Calculated properties

Task: estimate the r2SCAN result for Ca2Ni4SnAs3 (space group #115).
Answer: imaginary part of the interband dielectric function at 0.5 eV 59, imaginary part of the interband dielectric function at 0.75 eV 33, imaginary part of the interband dielectric function at 1 eV 23, imaginary part of the interband dielectric function at 1.25 eV 21, imaginary part of the interband dielectric function at 1.5 eV 13 and imaginary part of the interband dielectric function at 2 eV 9.2